DFT results

BiPtI [P4/nmm, #129] by r²SCAN+rVV10 -> net moment 0.00 μB per atom
Cd₅Te₄Cl₂ [P4₂/nmc, #137] by r²SCAN+rVV10 -> density-of-states mass of the electrons 0.13 mₑ, electron mass in the lightest direction 0.13 mₑ, electron mass in the heaviest direction 0.15 mₑ, electrons' distance to the next band at their edge 0.52 eV, density-of-states mass of the holes 2.03 mₑ, hole mass in the lightest direction 0.53 mₑ